DFT (PBE) gives Ni$_{5}$Sc (space group #191) a density ρ of 7.26 g/cm³, an energy relative to competing phases of 7 meV per atom, a cohesive energy (E$_{coh}$) of 4.94 eV per atom and a density of states at the Fermi energy of 0.87 per eV per atom.

r2SCAN+rVV10 gives BiP$_{6}$F$_{3}$ (space group #2) a density ρ of 4.24 g/cm³, an energy relative to competing phases of 30 meV per atom and a cohesive energy (E$_{coh}$) of 3.69 eV per atom.

DFT (r2SCAN) gives NiLaCaN$_{2}$ (space group #63) (no spin) a density ρ of 5.14 g/cm³, a cohesive energy (E$_{coh}$) of 4.99 eV per atom and a density of states at the Fermi energy of 0.30 per eV per atom.

DFT (PBE) gives CaCsSb (space group #194) a density ρ of 3.42 g/cm³, an energy relative to competing phases of 215 meV per atom and a cohesive energy (E$_{coh}$) of 2.40 eV per atom.

r2SCAN+rVV10 gives PbC2O4 (space group P42/mnm) a density ρ of 4.93 g/cm³, an energy relative to competing phases of 139 meV per atom and a cohesive energy (E$_{coh}$) of 5.52 eV per atom.

DFT (r2SCAN) predicts that Rh$_{3}$Ca$_{2}$Si (space group #166) has a density ρ of 6.76 g/cm³, an energy relative to competing phases of -14 meV per atom, a cohesive energy (E$_{coh}$) of 4.93 eV per atom and a density of states at the Fermi energy of 0.43 per eV per atom.

DFT (PBE) gives NiFe$_{2}$B (space group #62) a density ρ of 7.74 g/cm³, an energy relative to competing phases of 49 meV per atom, a cohesive energy (E$_{coh}$) of 5.42 eV per atom and a density of states at the Fermi energy of 0.80 per eV per atom.

r2SCAN+U gives Mn4AsCl5 (space group P31m) a density ρ of 2.71 g/cm³ and an energy relative to competing phases of 31 meV per atom.

DFT (r2SCAN) predicts that TiMnNaF$_{6}$ (space group #150) has a density ρ of 3.43 g/cm³, an energy relative to competing phases of 16 meV per atom and a cohesive energy (E$_{coh}$) of 4.85 eV per atom.

In the lab, Pb2TeO5 (C2/c) shows a density of 8.806 g/cm³ (ottoite, calculated from X-ray cell). DFT (PBE) predicts that Pb$_{2}$TeO$_{5}$ (space group #15) has a density ρ of 8.32 g/cm³, an energy relative to competing phases of -78 meV per atom and a cohesive energy (E$_{coh}$) of 4.09 eV per atom.

DFT (r2SCAN) gives BeLiPO$_{4}$ (space group #33) a density ρ of 2.68 g/cm³, an energy relative to competing phases of 9 meV per atom and a cohesive energy (E$_{coh}$) of 5.57 eV per atom.

Measurements on CoF3 (phase not stated) find a density of 3.88 g/cm³ (hexagonal crystals). r2SCAN+U predicts that CoF3 (space group Pnma) has a density ρ of 3.91 g/cm³.

In experiments on Th2N2Te (I4/mmm), the density is 9.44 g/cm³ ((Na0.25Bi0.75)2O2Cl type, X-ray density). rev-vdW-DF2 gives Th2N2Te (space group I4/mmm) a density ρ of 9.44 g/cm³.

DFT (r2SCAN) predicts that BaZrB$_{2}$O$_{6}$ (space group #11) has a density ρ of 4.73 g/cm³, an energy relative to competing phases of 44 meV per atom and a cohesive energy (E$_{coh}$) of 6.85 eV per atom.

DFT (PBE) predicts that Fe$_{2}$CsAs$_{2}$ (space group #139) has a density ρ of 5.58 g/cm³, an energy relative to competing phases of -22 meV per atom, a cohesive energy (E$_{coh}$) of 3.59 eV per atom and a density of states at the Fermi energy of 0.42 per eV per atom.

DFT (r2SCAN) gives MnNaRb$_{2}$F$_{6}$ (space group #139) a density ρ of 4.01 g/cm³, an energy relative to competing phases of -32 meV per atom and a cohesive energy (E$_{coh}$) of 4.15 eV per atom.

DFT (r2SCAN) gives U$_{3}$As$_{2}$N$_{2}$ (space group #166) a density ρ of 10.78 g/cm³, an energy relative to competing phases of 14 meV per atom, a cohesive energy (E$_{coh}$) of 5.98 eV per atom and a density of states at the Fermi energy of 0.39 per eV per atom.

DFT (PBE) predicts that LiSi$_{2}$B (space group #138) has a density ρ of 2.33 g/cm³, a cohesive energy (E$_{coh}$) of 4.30 eV per atom and a density of states at the Fermi energy of 0.00 per eV per atom.

DFT (r2SCAN) predicts that PSeS (space group Fdd2) has a density ρ of 2.88 g/cm³, an energy relative to competing phases of 101 meV per atom and a cohesive energy (E$_{coh}$) of 3.01 eV per atom.

DFT (r2SCAN) predicts that CrKLaO6Ru (space group F-43m) has a density ρ of 6.09 g/cm³, an energy relative to competing phases of 56 meV per atom and a cohesive energy (E$_{coh}$) of 5.44 eV per atom.

r2SCAN+D4 gives CH$_{3}$SBr (space group #4) a density ρ of 2.31 g/cm³ and an energy relative to competing phases of 91 meV per atom.

DFT (r2SCAN) gives MnLu$_{2}$K$_{2}$O$_{5}$ (space group #160) a density ρ of 6.30 g/cm³, an energy relative to competing phases of 33 meV per atom and a cohesive energy (E$_{coh}$) of 5.54 eV per atom.

DFT (r2SCAN) predicts that AgTl$_{2}$SbSe$_{4}$ (space group #121) has a density ρ of 6.90 g/cm³, an energy relative to competing phases of 19 meV per atom and a cohesive energy (E$_{coh}$) of 2.77 eV per atom.

DFT (PBE) predicts that InCuLa$_{2}$S$_{5}$ (space group #36) has a density ρ of 5.25 g/cm³, an energy relative to competing phases of 37 meV per atom and a cohesive energy (E$_{coh}$) of 4.70 eV per atom.

r2SCAN+U gives Li3Co2Fe2O8 (space group C2/m) a density ρ of 4.74 g/cm³.

DFT (r2SCAN) gives HoPd2Cu2In (space group Imm2) (no spin) a density ρ of 10.37 g/cm³ and a density of states at the Fermi energy of 0.316 per eV per atom.

r2SCAN+rVV10 predicts that Al$_{3}$Na$_{2}$Cs$_{2}$Cl$_{13}$ (space group #1) has a density ρ of 2.52 g/cm³ and a cohesive energy (E$_{coh}$) of 3.66 eV per atom.

DFT (PBE) predicts that V2MoN3 (space group P63/mmc) has a density ρ of 7.31 g/cm³, an energy relative to competing phases of 0 meV per atom, a cohesive energy (E$_{coh}$) of 6.40 eV per atom and a density of states at the Fermi energy of 0.25 per eV per atom.

DFT (PBE) predicts that ZnLi$_{2}$Cl$_{4}$ (space group #82) has a density ρ of 2.19 g/cm³, an energy relative to competing phases of 4 meV per atom and a cohesive energy (E$_{coh}$) of 3.01 eV per atom.

DFT (r2SCAN) gives Al$_{3}$BeLa (space group #107) a density ρ of 3.99 g/cm³, an energy relative to competing phases of 1 meV per atom, a cohesive energy (E$_{coh}$) of 4.09 eV per atom and a density of states at the Fermi energy of 0.24 per eV per atom.

DFT (PBE) predicts that AgCl3 (space group P-6m2) has a density ρ of 2.57 g/cm³, an energy relative to competing phases of 47 meV per atom and a cohesive energy (E$_{coh}$) of 1.94 eV per atom.

rev-vdW-DF2 gives KTe$_{3}$ (space group #63) a density ρ of 4.79 g/cm³, an energy relative to competing phases of 76 meV per atom and a density of states at the Fermi energy of 0.45 per eV per atom.